Calculated properties

hexagonal ScIrAl in P-62m, hexagonal by PET-OMat-S (machine-learned potential) (remark: doubtful: it relaxed to a cell whose proportions differ from the given one's by over 8%) => mean atomic volume 17.3 A^3/atom
hexagonal Co3Ni in P63/mmc, hexagonal, -1.6% uniaxial strain along [1-100] by MACE-MPA-0 (machine-learned potential) => E_strain 2.596 meV atom⁻¹, σ (uniaxial, tension positive) -4.806 GPa